DFT results

At the DFT-PBEsol level, rhombohedral TiNbC2 (10-10) (space group R-3m) (4.5 Å thick film) shows an avg. NN distance r_NN of 2.024 Å, a film thickness measured between the outermost atomic centers of 3.396 Å and a shortest interatomic distance of 1.999 Å.
According to PBE+D3(BJ), a freestanding sheet of monoclinic ordered WS0.5Se1.5 (space group C2/m) (number of layers: 1) has an avg. NN distance r_NN of 2.473 Å, a thickness between the outermost atoms of 3.425 Å, an a of 3.254 Å and a b of 5.631 Å.
At the DFT (LDA) level, trigonal Sc2VN3 (10-10) (space group P-3m1) (5.2 Å thick film) shows an avg. NN distance r_NN of 1.964 Å, a film thickness measured between the outermost atomic centers of 4.066 Å and a shortest interatomic distance of 1.824 Å.
At the DFT-PBEsol level, trigonal ordered ZnS0.75Te0.25 (11-20) (space group P3m1) (5.9 Å thick film) shows an avg. NN distance r_NN of 2.309 Å, a film thickness measured between the outermost atomic centers of 4.745 Å and a shortest interatomic distance of 2.241 Å.